wurtzite GaP (P63mc), (11-20) surface plane, film thickness 7.6 Å | r2SCAN meta-GGA | CBM depth below vacuum 3.76 eV; vs experimental value: GaP (cubic, F-43m): electron affinity 3.8 eV
HfSSe (P21/m), two-dimensional crystal, 2-layer slab | WC | CBM depth below vacuum 5.14 eV
diamond cubic Si (Fd-3m), (001) surface plane, slab thickness 8.2 Å, H-passivated | DFT (PBE) | CBM depth below vacuum 3.67 eV
In2BAlN4 (I-4), (100) surface plane, film thickness 11.4 Å | PBE0+D4 | CBM depth below vacuum 4.22 eV